DFT results

When AgCuHgSnSe4 [I-4] (element: Li) is calculated with HSE06+D3, the average binding energy per Li atom in the voids is 1.60 eV, the average Li intercalation voltage is 1.60 V, the volumetric swelling on lithium uptake is 19.4 % and the calculated Eg after Li filling is 1.40 eV.